Crystal, Symmetry, Theory, Result
La5P4O, "I4, tetragonal", r2SCAN+rVV10, nearest-neighbour bond length d(La–O) 2.32 Å; nearest-neighbour bond length d(La–P) 2.94 Å
Fr2CuF6, "I4/mmm, tetragonal", r2SCAN meta-GGA, nearest-neighbour bond length d(Cu–F) 1.76 Å; nearest-neighbour bond length d(Fr–F) 3.24 Å
KCuAm2Se4, "Cmcm, orthorhombic", r2SCAN+rVV10, nearest-neighbour bond length d(Cu–Se) 2.43 Å; nearest-neighbour bond length d(Am–Se) 2.87 Å; nearest-neighbour bond length d(K–Se) 3.25 Å
La6MnSb15, "Imm2, orthorhombic", r2SCAN+rVV10, nearest-neighbour bond length d(Mn–Sb) 2.66 Å; shortest Sb–Sb bond length 2.94 Å; nearest-neighbour bond length d(La–Sb) 3.27 Å
Y2NiAuAl6, "P4mm, tetragonal", r2SCAN meta-GGA, nearest-neighbour bond length d(Ni–Al) 2.29 Å; nearest-neighbour bond length d(Au–Al) 2.45 Å; nearest-neighbour bond length d(Y–Al) 3.08 Å
Pb6PoS5, "C2/m, monoclinic", r2SCAN+rVV10, nearest-neighbour bond length d(Pb–S) 2.86 Å; nearest-neighbour bond length d(Pb–Po) 3.19 Å
NiRuSb6, "C2/m, monoclinic", r2SCAN meta-GGA, nearest-neighbour bond length d(Ni–Sb) 2.57 Å; nearest-neighbour bond length d(Ru–Sb) 2.59 Å
HfPt7Si2, I4/mmm, r2SCAN meta-GGA, nearest-neighbour bond length d(Pt–Si) 2.45 Å; nearest-neighbour bond length d(Hf–Pt) 2.82 Å
ScIr2Si2, "I4/mmm, tetragonal", r2SCAN meta-GGA, shortest Si–Si bond length 2.32 Å; nearest-neighbour bond length d(Ir–Si) 2.37 Å; nearest-neighbour bond length d(Sc–Si) 3.06 Å
Y2TiPd3Ga4, P-4m2, r2SCAN meta-GGA, nearest-neighbour bond length d(Pd–Ga) 2.47 Å; nearest-neighbour bond length d(Ti–Ga) 2.61 Å; nearest-neighbour bond length d(Y–Ga) 3.10 Å
Pb3SbCl3, "P2_1/m, monoclinic", r2SCAN+rVV10, nearest-neighbour bond length d(Pb–Cl) 2.89 Å; nearest-neighbour bond length d(Pb–Sb) 3.10 Å
Zr3NiIrPtAl3, "P-6, hexagonal", r2SCAN meta-GGA, nearest-neighbour bond length d(Ni–Al) 2.47 Å; nearest-neighbour bond length d(Pt–Al) 2.74 Å; nearest-neighbour bond length d(Zr–Ir) 2.75 Å
Y4ScTe5, "I4/m, tetragonal", r2SCAN+rVV10, nearest-neighbour bond length d(Sc–Te) 2.94 Å; nearest-neighbour bond length d(Y–Te) 3.05 Å
Pu2(CN2)3, "C2/m, monoclinic", r2SCAN meta-GGA, nearest-neighbour bond length d(C–N) 1.21 Å; nearest-neighbour bond length d(Pu–N) 2.42 Å
Mn2P4O13, P21/c, r2SCAN+U, nearest-neighbour bond length d(P–O) 1.48 Å; nearest-neighbour bond length d(Mn–O) 1.87 Å
Cs2RuP4O13, "P-1, triclinic", r2SCAN meta-GGA, nearest-neighbour bond length d(P–O) 1.47 Å; nearest-neighbour bond length d(Ru–O) 1.94 Å; nearest-neighbour bond length d(Cs–O) 2.97 Å
Y4CBiSb, "Cmcm, orthorhombic", r2SCAN+rVV10, nearest-neighbour bond length d(Y–C) 2.39 Å; nearest-neighbour bond length d(Y–Bi) 3.16 Å; nearest-neighbour bond length d(Y–Sb) 3.16 Å
HfPt5Ge, P4/mmm, r2SCAN meta-GGA, nearest-neighbour bond length d(Pt–Ge) 2.54 Å; nearest-neighbour bond length d(Hf–Pt) 2.82 Å; shortest Pt–Pt bond length 2.82 Å
ScPd2In4, "P4/mmm, tetragonal", r2SCAN meta-GGA, nearest-neighbour bond length d(Pd–In) 2.76 Å; nearest-neighbour bond length d(Sc–In) 2.96 Å
Rb3YAc2Te6, C2/m, r2SCAN+rVV10, nearest-neighbour bond length d(Y–Te) 3.14 Å; nearest-neighbour bond length d(Ac–Te) 3.33 Å; nearest-neighbour bond length d(Rb–Te) 3.61 Å
MgHf3Pd12, P4/mmm, r2SCAN meta-GGA, nearest-neighbour bond length d(Hf–Pd) 2.73 Å; shortest Pd–Pd bond length 2.80 Å; nearest-neighbour bond length d(Mg–Pd) 2.81 Å
Ti5Rh3, Im-3m, r2SCAN meta-GGA, nearest-neighbour bond length d(Ti–Rh) 2.69 Å; shortest Ti–Ti bond length 2.69 Å
Tc3NiP4, "Pm, monoclinic", r2SCAN meta-GGA, nearest-neighbour bond length d(Ni–P) 2.28 Å; nearest-neighbour bond length d(Tc–P) 2.32 Å
Hf2Co3Ga, "P6_3/mmc, hexagonal", r2SCAN meta-GGA, shortest Co–Co bond length 2.36 Å; nearest-neighbour bond length d(Co–Ga) 2.52 Å; nearest-neighbour bond length d(Hf–Co) 2.87 Å